DFT results

compound, space group, system, functional, remark, result
"Fm-3m GdSb(100) on R-3m MgCN2(01-12), fit 2", -, -, r²SCAN+rVV10, -, minimum interfacial distance 2.61 Å; interface dipole Δ 1.27 eV
Pnma YCuS2(100) covered by I-42d MgGeP2(001), -, -, r²SCAN+rVV10 with HSE06 band edges, -, valence band offset ΔE_v (positive if lower in YCuS2) 0.484 eV; conduction band offset ΔE_c (positive if lower in YCuS2) -0.0817 eV
R-3m Bi2GeTe4(0001) on R-3m Bi2Te3(0001), -, -, r²SCAN+rVV10 with HSE06 band edges, -, valence band offset ΔE_v (positive if lower in Bi2Te3) 0.218 eV; conduction band offset ΔE_c (positive if lower in Bi2Te3) 0.299 eV
Pm-3m ScAl3(100) on a R-3m TlSbTe2(10-14) substrate, -, -, r²SCAN+rVV10, this method failed a lab check: work of separation, interfacial work of separation 1.51 J m-2
Ru2Si, "Pnma, no. 62", -, r²SCAN, -, K_0 281 GPa
"interface of AlGaAs (Al fraction 0.0625) with AlAs, coherently strained to (001)-oriented GaAs", -, -, HSE06 + spin-orbit coupling, -, conduction band offset ΔE_c (positive if lower in Al0.0625Ga0.9375As) 0.0482 eV; valence band offset ΔE_v (positive if lower in AlAs) 0.550 eV; calculated E_g(Al0.0625Ga0.9375As) 1.37 eV; calculated E_g(AlAs) 1.97 eV
Im-3m Fe(110) on a Pm-3m VTc(110) substrate, -, -, r²SCAN+rVV10, -, interfacial work of separation 5.22 J m-2; minimum interfacial distance 2.36 Å; contact potential V_c 0.227 eV
P-3m1 CaMg2As2(10-11) on a Fm-3m RbF(100) substrate, -, -, r²SCAN+rVV10, -, interfacial work of separation 0.504 J m-2; minimum interfacial distance 1.96 Å; interface dipole Δ 2.54 eV
Pm-3m TmTl(110) on a P2_1/m HfS3(001) substrate, -, -, r²SCAN+rVV10, -, minimum interfacial distance 2.79 Å; interface dipole Δ -0.709 eV
Fm-3m TiC(100) on a R3m InGaZnO4(11-20) substrate, -, -, r²SCAN+rVV10, -, minimum interfacial distance 2.00 Å; interface dipole Δ -0.0657 eV
R-3m Ti5Al2C3(0001) on a F-43m CdTe(110) substrate, -, -, r²SCAN+rVV10, this method failed a lab check: work of separation, interfacial work of separation 2.25 J m-2
Fm-3m YSe(100) on P-4m2 InGaSb2(001) [zincblende (100)], -, -, r²SCAN+rVV10, this method failed a lab check: work of separation, interfacial work of separation 0.973 J m-2
Pm-3m MgAg(110)/Cmc2_1 Mg2PN3(100) stack, -, -, r²SCAN+rVV10 with HSE06 band edges, this method failed a lab check: a barrier's change between two metals on one substrate, electron injection barrier 3.17 eV; hole injection barrier 1.98 eV
SnSe2 on MgAl2S4, -, -, r²SCAN+rVV10, -, interlayer binding energy 12.2 meV Å⁻²; separation between the two sheets 3.57 Å; interface dipole Δ 0.0613 eV
"Fm-3m Cu(111) on P63/mmc Li3P(10-10), fit 2", -, -, r²SCAN+rVV10 with HSE06 band edges, this method failed a lab check: a barrier's change between two metals on one substrate, electron injection barrier 0.238 eV; hole injection barrier 1.05 eV
Imm2 Cu2SnTe3(010) on a P4_2/mnm CrO2(100) substrate, -, -, r²SCAN+rVV10, -, interfacial work of separation 0.722 J m-2; minimum interfacial distance 1.92 Å; contact potential V_c -1.87 eV
a-Al2O3 with a Ba3Au overlayer, -, -, r²SCAN, a learned potential made the glass, vacuum work function of the electrode cleaved from the insulator 2.29 eV
Fm-3m Pb(100)/F-43m BeSe(110) stack, -, -, r²SCAN+rVV10 with HSE06 band edges, this method failed a lab check: a barrier's change between two metals on one substrate, electron injection barrier 1.02 eV; hole injection barrier 2.32 eV
Hf2ZrC3, "P-3m1, no. 164", -, r²SCAN, -, shear modulus G 187 GPa; modulus of elasticity in tension 445 GPa
BaSnS3, "Pnma, no. 62", (112) face, r²SCAN+rVV10, -, surface energy σ 0.57 J m-2
P63/mmc Zn(0001) on F-43m HfPdSn(110), -, -, r²SCAN+rVV10, -, minimum interfacial distance 2.58 Å; interface dipole Δ -0.0237 eV
AlSiP, "P3m1, no. 156", -, evGW0, -, calculated energy band gap 1.95 eV
"Fm-3m TaC(100) on a Fm-3m Rb2O(111) substrate, coincidence cell 3", -, -, r²SCAN+rVV10, -, minimum interfacial distance 3.29 Å; interface dipole Δ 2.04 eV
Pm-3m FeRh(110) on a R3m GeTe(11-20) substrate, -, -, r²SCAN+rVV10, this method failed a lab check: work of separation, interfacial work of separation 2.01 J m-2